## Ni5AsTeSe [Cmcm]
SevenNet-l3i5 (machine-learned potential) results
remark: doubtful: it includes the strain energy of another functional's geometry
energy of mixing from Ni5AsTe2 and Ni5AsSe2 in the I4/mmm structure: -3.422 meV/atom